Computed values

a single Sb adatom on Si(100)-(2×1), with one Cl on each dimer atom was studied in r²SCAN+rVV10, where its d_min(adatom–Cl) at the saddle point of the lowest-energy hopping path equals 3.79 Å, its adatom z coordinate at the saddle point of the easiest hop, with the clean surface's topmost atom at z = 0 equals 3.26 Å, its Bader charge at the transition state of the lowest-barrier hop equals 0.04 e and its abs(ms) of the adatom from Hirshfeld partitioning, saddle point of the lowest-barrier hop equals 2.88 μ_B.